{"compound": "BaNbS3", "space_group": "Pm-3m", "system": "+1% biaxial strain in the (001) plane", "method": "PBEsol", "density of states within about 0.2 eV of the Fermi energy [states/eV per atom]": 0.284, "E_strain [meV per atom]": 2.316, "average of the two in-plane principal stresses (tension taken as positive) [GPa]": 1.746}
{"compound": "trigonal S2 Se4 Sn3", "space_group": "P-3m1", "system": "P-3m1 order with 17% unlike pairs", "method": "MACE-MPA-0+D3(BJ) (machine-learned potential)", "E_f [eV atom⁻¹]": -0.45}
{"compound": "rhombohedral S1 Sn4 Te3", "space_group": "R3m", "system": "on the lattice of Ge4STe3", "method": "r2SCAN", "bulk elastic modulus [GPa]": 76}
{"compound": "fcc argon", "method": "PET-MAD-S 1.6+D3(BJ) (machine-learned potential)", "volume [Å³/atom]": 37.2}
{"compound": "orthorhombic Ag1 C4 Cu1 N6", "space_group": "Amm2", "system": "+1% biaxial strain in the (001) plane", "method": "PBEsol", "volume [Å³/atom]": 14.3}
{"compound": "trigonal Ag1 Cu1 F6", "space_group": "P312", "method": "PET-MAD-S 1.6 (machine-learned potential)", "volume [Å³/atom]": 12.1}
{"compound": "Ti3CoPd2Ge3", "space_group": "Amm2", "method": "PET-OMat-S (machine-learned potential)", "E_f [eV atom⁻¹]": -0.64}
{"compound": "GeS2", "space_group": "P42/nmc", "system": "at 1 GPa", "experiment": "GeS2 (amorphous) at ambient pressure: optical gap = 3.15 eV", "method": "mTASK", "calculated energy gap [eV]": 2.66}
{"compound": "SiO2", "space_group": "P1", "system": "-1% uniaxial strain along [100]", "method": "Tersoff (force field)", "E_strain [meV per atom]": 0.428, "applied uniaxial stress (σ > 0 for tension) [GPa]": -0.718}
{"compound": "Al4S4SeTe", "space_group": "C2/m", "system": "on the lattice of Ga4S4SeTe", "method": "LDA", "density of states within about 0.2 eV of the Fermi energy [states/eV per atom]": 0.224}
{"compound": "orthorhombic Al5 As6 Ga1", "space_group": "Pmm2", "method": "GFN1-xTB (tight binding)", "volume [Å³/atom]": 22.0}
{"compound": "C6H10Se6", "space_group": "C2", "system": "at 6 GPa", "method": "r2SCAN+D4", "reciprocal of the direction-averaged inverse hole effective mass [m₀]": 2.340}
{"compound": "hexagonal Ru1 Sc6 Te2", "space_group": "P-62m", "method": "PBEsol", "density of states within about 0.2 eV of the Fermi energy [states/eV per atom]": 1.010}
{"compound": "rhombohedral Cd1 Hg2 S5 Zn2", "space_group": "R3m", "method": "r2SCAN-L", "remark": "doubtful: it includes the strain energy of another functional's geometry", "E_f [eV atom⁻¹]": -0.56}
{"compound": "trigonal Fe3 Mn2 Tl4", "space_group": "P-3m1", "system": "at 12 GPa", "method": "PBEsol", "density of states within about 0.2 eV of the Fermi energy [states/eV per atom]": 0.613, "DOS spin polarization near EF [%]": -29.32, "max. atomic spin moment ms [μB]": 3.042}
{"compound": "tetragonal As4 B1 Ga2 In1", "space_group": "P-4m2", "method": "r2SCAN", "reciprocal of the direction-averaged inverse hole effective mass [m₀]": 0.113}
{"compound": "TaPt3", "space_group": "I4/mmm", "method": "r2SCAN", "density of states within about 0.2 eV of the Fermi energy [states/eV per atom]": 0.307, "GH [GPa]": 114.6, "Young's modulus (Voigt–Reuss–Hill average) [GPa]": 302.7, "elastic stiffness constant C11 [GPa]": 397.2, "elastic stiffness constant C12 [GPa]": 248.0, "elastic stiffness constant C13 [GPa]": 215.3}
{"compound": "hexagonal TiCr2AlC2 (chromium titanium aluminium carbide)", "space_group": "P63/mmc", "experiment": "shear modulus = 133 GPa (ceramic), Young's modulus = 315 GPa (ceramic)", "method": "PBEsol", "density of states within about 0.4 eV of the Fermi energy [states/eV per atom]": 0.684, "DOS spin polarization near EF [%]": 13.12, "GH [GPa]": 140.5, "Young's modulus (Voigt–Reuss–Hill average) [GPa]": 336.2, "elastic stiffness constant C11 [GPa]": 355.6, "elastic stiffness constant C12 [GPa]": 50.80}
{"compound": "TiMoTaC3", "space_group": "P3m1", "system": "-2% uniaxial strain along [0001]", "method": "HSE06", "calculated energy gap [eV]": 0.00}
{"compound": "scheelite-type rubidium perrhenate", "method": "PBEsol", "low-frequency dielectric constant": 5.3}
{"compound": "Hf3FeRh2", "space_group": "P4/mmm", "method": "HSE06", "remark": "doubtful: it includes the strain energy of another functional's geometry", "E_f [eV atom⁻¹]": -0.74}
{"compound": "monoclinic Ta7 W3", "space_group": "C2/m", "method": "PET-MAD-S 1.6 (machine-learned potential)", "volume [Å³/atom]": 17.3}
{"compound": "orthorhombic Cr1 Ni6 W1", "space_group": "Pmm2", "method": "PET-OMat-S (machine-learned potential)", "volume [Å³/atom]": 11.4}
{"compound": "Ba2ZnS3", "space_group": "Pnma", "system": "+1.6% biaxial strain in the (001) plane", "method": "r2SCAN", "reciprocal of the direction-averaged inverse hole effective mass [m₀]": 0.827, "E_strain [meV per atom]": 3.379, "average of the two in-plane principal stresses (tension taken as positive) [GPa]": 1.237}